| Formula | Space group | System | Method | Remark | Result |
|---|---|---|---|---|---|
| TiSi2 (titanium silicide) | Fddd | randomly distributed Sb_Si substitutional defects, defect-to-lattice-site ratio 2.9:100, corresponding to 4% of the silicon positions | r²SCAN on PBEsol geometries | - | N(EF) 0.33 states/(eV atom) |
| Ar impurity in the bcc-Mo Σ3(110) twist GB | - | Γ = 1/0.84 atoms/nm² | DFT-r2SCAN | not checked against measurements | surface segregation energy from a substitutional site in bulk Mo, solute left at its as-cleaved site (negative if bound) -7.01 eV |
| the gas-phase ligand exchange Pt(MeCp)(CH3)3 + GeH4 → PtH(MeCp)(CH3)2 + GeH3CH3 | - | - | PBE0-D3(BJ) on a saddle from the learned potential OrbMol-v2 | not checked against measurements; DFT didn't confirm this saddle | electronic energy change from the separated reactants to the transition structure on the singlet potential energy surface 127.6 kJ/mol |
| GaAs (gallium arsenide) | F-43m | Ga-site Si at the As core of the vacancy-type Frank partial dislocation, b = 1/3⟨111⟩, line direction ⟨110⟩, stacking fault on (111), lowest-energy core structure found, one defect per 16.0 Å of dislocation line | HSE06 on r²SCAN geometries | the same calculation in r2SCAN missed its lab check in Si; includes the potential of a charged line, which depends on the cell | segregation energy to the dislocation for charge state +1, sign chosen so that positive means attraction 0.43 eV |
| GaN (gallium nitride) | - | complex of a substitutional Be impurity at the Ga site and a substitutional Zn impurity at the Ga site, charge -1, spin 1/2, about C1 symmetry, nucleus: Zn with 4 N at 1.97 to 2.30 Å, part of the defect, 2.3 Å from the atom with the most spin | DFT-HSE06 | - | zinc-67 nuclear quadrupole coupling constant (NQCC) 51.2 MHz; η_EFG 0.07; Voronoi spin population of the atom 0.040 electrons; PAW-sphere s spin population of the atom -0.010 electrons; local p-channel spin population (PAW-sphere projection) 0.017 electrons; Nd↑ − Nd↓ in the atom's PAW sphere 0.027 electrons |
| a-InGaZnO (In:Ga:Zn = 2:3:1) | - | In atom (bonded to 6 O; 3.44 Å from the defect) at interstitial H (charge +1; as a hydroxyl; nearest metals Ga at 2.4 Å, Ga at 2.5 Å, Ga at 2.9 Å, Ga at 2.9 Å and In at 3.4 Å) | LAK on r²SCAN geometries | such values missed their lab check, which had only other elements; a learned potential made the glass | ¹¹⁵In NQCC (C_Q) 232 MHz |
| gaseous SeMe(SMe) | - | name: (methanethiolato)(methyl)selenium | binary-encounter-Bethe (BEB) theory on G0W0 levels//ωB97X-D3(BJ) | this method missed its lab check | maximum total electron-impact ionization cross section 15.1 Å² |
| interfacial N dangling bond backed by two Al and one Ga, with F added, in SiO2 on the polar faces of Al0.25Ga0.75N | - | 1.0 Å deep in Al0.25Ga0.75N, interface 2, N-face (000-1) Al0.25Ga0.75N/SiO2 | HISS | one site in one model; the site was built around H, so may be tight; a lower structure may be missing; the passivant doesn't stay bonded at the defect; the defect moves or rebonds away from this site; not checked against measurements | binding energy of F relative to a free F atom (positive if bound), charge state -1 before and after binding 1.92 eV; F removal energy referenced to the free atom at EF = (Ec + Ev)/2 of Al0.25Ga0.75N (positive if bound) 1.92 eV; energy cost of removing the bound F as a free atom with EF at the conduction band edge of Al0.25Ga0.75N 3.75 eV |
| diamond (C) | - | complex of a substitutional Ge dopant and a substitutional O dopant, charge -2, Cs symmetry, local vibrational mode: the only one found about its light atoms, mainly a stretch of C-O | HSE06 at r²SCAN's lattice | - | harmonic wavenumber 1736 cm⁻¹ |
| an extra Mg atom in amorphous CaMgSi2O6 | - | charge +1, mean over cells' lowest sites | DFT-r2SCAN | this method missed its lab check; a learned potential made the glass; charge or spin leaves the guest in some cells | nearest-neighbor distance of Mg 1.98 Å |
| ZnO (zinc oxide) | - | complex of a substitutional Ag impurity at the Zn site and a missing Zn atom, charge 0, spin 1/2, about Cs symmetry, nucleus: O with 4 Zn at 1.98 Å, 2.98 Å from the atom with the most spin | DD-PBE0 on HSE06 geometries | - | isotropic hyperfine interaction with the oxygen-17 nucleus -4.17 MHz; A_dip(¹⁷O) (A∥ = A_iso + 2A_dip) -6.14 MHz; Voronoi spin population of the atom 0.033 electrons |
| the reaction Ti(N(CH3)2)2Cl2* + Si* → Ti(N(CH3)2)2Cl* + SiCl* on Si/Ti-terminated Ti5Si3(0001) | - | - | r²SCAN+rVV10//rev-vdW-DF2 | the same calculation in rev-vdW-DF2 missed its lab check; run without spin, with rev-vdW-DF2's change with spin added; the program warned about an electronic state; the barrier may be far too high, as the path may not begin at the reactant's lowest pose; only an estimate, as no saddle converged | Ea relative to separately adsorbed reactants 1.11 eV |
| Rh(CH2CHCH2)(CO)2* → Rh(CO)2* + CH2CHCH2* on NH-precovered Rh(211) (7.5 NH/nm²) | - | supercell area of 1.07 nm² | harmonic transition-state theory on optB88-vdW//rev-vdW-DF2 | the same calculation in rev-vdW-DF2 missed its lab check on clean surfaces' barriers; the layer rearranges into a higher form than its reference, and a lower one may exist; may be too fast, as any rise to the separated fragments isn't counted | 200 °C forward rate constant, log10(k/s⁻¹) 8.8; 300 °C forward rate constant, log10(k/s⁻¹) 9.6; 400 °C forward rate constant, log10(k/s⁻¹) 10.2; log10(sr) at 300 °C, with sr the reactive sticking coefficient without blocking by the layer 0.0 |
| AlN (aluminum nitride) | - | Co interstitial, q = +1, S = 2/2, n_def = 1×10²⁰ cm⁻³, without phonon–carrier scattering, orientational average | r²SCAN + T-matrix and Boltzmann transport | this method missed its lab check on dopants that give free carriers; the defect's scattering is probably a little low; leaves out scattering by the defect's spin or reorientation | lattice thermal conductivity at 300 K with a boundary scattering length of 20 nm 27.8 W m⁻¹ K⁻¹; lattice thermal conductivity at 300 K with a boundary scattering length of 100 nm 56.6 W m⁻¹ K⁻¹; lattice thermal conductivity at 300 K with a boundary scattering length of 1000 nm 95.0 W m⁻¹ K⁻¹ |
| bixbyite In2O3 | Ia-3 | Ag on In's site, on the In site with 6 O neighbours at a mean 2.18 Å, net spin 1 μB at charge +1 and 0 μB at charge 0, in a metastable form at charge 0 | DFT-r2SCAN | a lower electronic state was found; such values missed their lab check | energy released on relaxing charge state +1 from the equilibrium geometry of charge state 0 to its own 0.69 eV; S (q = +1, from the q = 0 geometry) 18; effective phonon energy ħΩ in charge state +1, along the +1/0 configuration coordinate 32 meV; energy released on relaxing charge state 0 from the equilibrium geometry of charge state +1 to its own 0.79 eV; S (q = 0, from the q = +1 geometry) 22; effective phonon energy ħΩ in charge state 0, along the +1/0 configuration coordinate 29 meV |
| the aqueous equilibrium [Ca(C2HO4)(H2O)6]⁺ ⇌ [Ca(C2O4)(H2O)6] + H⁺ | - | ligand, in any protonation state: oxalate | LC-ωPBE-D3(BJ)/SMD//B3LYP-D4 with no outer waters and a literature proton hydration energy | the same calculation in ωB97M-V/SMD missed its lab check; the method's mean absolute error on like measurements is 4.1 log units | acidity constant pK_a at 25 °C 4.9 |
| clean Co(0001) | - | etch step SF6(g) → F (on 3 Co) + SF5 (on 2 Co), where the SF5 is held only through its F, with no bond from its S to the surface (SF6 breaking its S-F bond), 0.84 nm² supercell | rev-vdW-DF2//r²SCAN+rVV10 | not checked against measurements | pre-reaction adsorption energy, negative for a bound state -0.18 eV; product energy with respect to the separated reactants -2.55 eV |
| H-capped Si(110) (every first-layer Si bearing a single H) | - | ordered monolayer of the alkene C6H12 (Si-H* + R-CH=CH2 → Si-CH2CH2R*, R = butyl) | rev-vdW-DF2 | this kind of calculation missed its lab check | optimal packing density in terms of energy per molecule, comparing 3.19 and 4.79 4.79 molecules/nm² |
| amorphous In-Zn oxide (In:Zn = 1:2) | - | O atom (neighbours Zn at 1.96 Å (which has 4 O), Zn at 2.05 Å (4 O), In at 2.22 Å (6 O), In at 2.24 Å (5 O)), defect-free, quenched sample 1, 1 eV broadening, energy scale calibrated to ZnO's measured peak | LAK with a full core hole on r²SCAN geometries | such values missed their lab check; a learned potential made the glass | O K-edge XANES onset energy at σ = 0.25 Mb 531.28 eV; O K-edge absorption centroid position in the 528–548 eV window 538.58 eV; oxygen K-edge absorption peak energy (1st of 2 peaks) 532.7 eV; energy position of oxygen K-edge XANES peak 2 of 2 537.9 eV |
| Al7BN8 | Cm | substitutional K impurity at the B site, chemically ordered alloy | r²SCAN with HSE06 band edges + a polaron self-interaction correction | not converged with the cell's size; the host's gap may be too narrow | double acceptor level (−1/−2) above Ev 1.76 eV; double acceptor level (−1/−2) below Ec 3.32 eV |
| amorphous oxide of Ga and Zn in the atomic ratio 1:5 | - | O atom (bonded to 4 Zn; 3.61 Å from the defect) at an O vacancy with one H 2.5 Å away (charge -1; as H on metal; the missing O was bonded to 1 Ga and 3 Zn; the metals nearest to the vacant site are Ga at 1.6 Å, Zn at 1.6 Å, Zn at 1.7 Å, Zn at 2.5 Å and Ga at 3.2 Å) | DFT-r2SCAN | such values missed their lab check; a learned potential made the glass; metals trap two of the electrons, and in HSE06 such forms are almost never as stable as charge +1 | ¹⁷O QCC (C_Q) 2.30 MHz; quadrupolar asymmetry 0.55 |
| gaseous Pt(CO)2(thf) | - | name: dicarbonyl(tetrahydrofuran)platinum | binary-encounter-Bethe (BEB) theory on G0W0 levels//ωB97X-D3(BJ) | not checked against measurements | total electron-impact ionization cross section at 10 eV 0.623 Å²; total electron-impact ionization cross section at 12 eV 1.87 Å²; total electron-impact ionization cross section at 15 eV 4.27 Å²; total electron-impact ionization cross section at 20 eV 9.45 Å²; total electron-impact ionization cross section at 30 eV 17.5 Å²; total electron-impact ionization cross section at 50 eV 24.3 Å² |
| GaP (gallium phosphide) | F-43m | gallium recoil atom, T = 0 K, 144 atoms, CN = 4 (P), initial velocity along [-1 -0.72 0.65], 11° off the PKA→bonded neighbor vector, impact parameter b = 0.5 Å to P 2.3 Å ahead | r²SCAN molecular dynamics | not checked against measurements; from the kinematics of one head-on collision with a free atom | lowest Xe ion impact energy that can deliver the threshold recoil for any residual damage 18.1 eV; electron beam energy threshold for any lasting displacement damage 380 keV |
| heavily Ga-doped diamond (Fd-3m, doping concentration 1.4 × 10²¹ cm⁻³, 0.781% of C lattice sites) | - | neutral dopants on a regular lattice, r2SCAN cell of the dopant-free crystal, SOC off | DFT-r2SCAN | not checked against measurements | calculated host bandgap before doping 4.330 eV |
| aqueous cleavage of the Si-P bond of SiH2(OH)-PH2 (a cluster model of phosphorus-doped silicon) by water (helped by H3PO4) | - | 3 extra explicit H2O, [etchant] = 1 M, associative pathway | LC-ωPBE-D3(BJ)/SMD//B3LYP-D4 | this method missed its lab check; the change with temperature is unreliable | log10(k_Eyring/s⁻¹) per bond at 80 °C with 1 mol/L etchant 1.6; log10(k_Eyring/s⁻¹) per bond at 160 °C with 1 mol/L etchant 1.9 |
| amorphous oxide of In and Zn in the atomic ratio 1:5 | - | O atom (neighbours Zn at 1.89 Å (which has 4 O), Zn at 1.95 Å (4 O), Zn at 1.98 Å (4 O), Zn at 2.05 Å (4 O); 3.9 Å from the defect) at an O vacancy (charge +2; the missing O was bonded to 2 In and 2 Zn; nearest metals In at 2.2 Å, Zn at 2.2 Å, In at 2.4 Å, Zn at 2.5 Å and Zn at 3.2 Å), smeared by 1 eV, energy axis anchored to the peak position measured for ZnO | LAK with a full core hole on r²SCAN geometries | not checked against measurements; a learned potential made the glass; the structure isn't a minimum in HSE06 | O K-edge absorption cross section at the 1st of 2 peaks 1.15 Mb; O K-edge XAS peak cross-section (peak 2 of 2) 0.40 Mb |
| wurtzite-structure GaN containing 2.08 at.% lithium and 4.17 at.% hafnium relative to total cations | - | zero stress, single Ga45Hf2LiN48 SQS, lowest-energy unconstrained switching path found, 48 f.u. reversed | r²SCAN+rVV10 | - | average volume per cation in the transition-state structure 23.46 Å³; transition-state c/a ratio 1.639; calculated bandgap energy (at the transition state) 1.93 eV |
| alpha-cristobalite SiO2 (101) surface carrying 4.9 × 10¹⁴ single silanols/cm² | - | band of the symmetric Si-C stretch of CH3 bonded to Si (mixed with the symmetric Si-O stretch of O bonded to two Si; one mode per cell) at the reacting site before the step O-SiMe3* + Si2Cl6 → O-Si(SiCl3)Cl2* + SiMe3Cl (earlier: SiMe3(NMe2) binds at O-H and loses NMe2 as HNMe2; SiCl3 = trichlorosilyl), 1.6 nm² surface cell | rev-vdW-DF2 | such values missed their lab check in r2SCAN+rVV10; less sure, as it couples to atoms that were held | harmonic wavenumber 579 cm⁻¹ |
| the reaction Si3H8* → SiH3SiH2* + SiH3* on Ru/Si-terminated CsCl-type RuSi(110) precovered with 3.1 PF3 per nm² | - | 0.97 nm² cell | harmonic transition-state theory on rev-vdW-DF2 | this method missed its lab check on clean surfaces' barriers; an adsorbate has partly split; the saddle has no imaginary mode on a rigid slab; the barrier may be too low, as DFT didn't follow the whole path | log10 of the reverse rate constant in s⁻¹ at 300 °C, per site at unit coverages -5.7 |
| 4H-SiC | - | substitutional Sc impurity at the C site, 4H, Sc displaced from the h C lattice site like an interstitial adjacent to a vacancy, +3 charge state, 2 unpaired electrons, no free-carrier scattering, directional average | r²SCAN + T-matrix and Boltzmann transport | this method missed its lab check on dopants that give free carriers; the defect's scattering is probably a little low; leaves out scattering by the defect's spin or reorientation | critical defect density nc for a 10% loss of lattice thermal conductivity (LTC) at 300 K 1.5e+18 cm^-3; critical defect density nc for a 50% loss of lattice thermal conductivity (LTC) at 300 K 3.1e+19 cm^-3 |
| CuBiP2Se6 monolayer, CuInP2S6 structure type | - | P up, relaxed from a polar starting geometry | DFT (LDA) | not checked against measurements; another form is lower than the polar one | in-plane lattice parameter a 6.436 Å; thickness measured from the bottom atomic plane to the top atomic plane 3.49 Å; OOP 2D polarization (positive when pointing up) 2.88 pC/m; vacuum-to-vacuum electrostatic potential step (top minus bottom) 0.325 V |
| Mo2C | Pbcn | F trapped at a vacancy of C, F next to 4 Mo and 2 C | DFT-r2SCAN | - | partial charge on fluorine from Bader analysis -0.80 e; Bader atomic volume of fluorine 7.9 Å³ |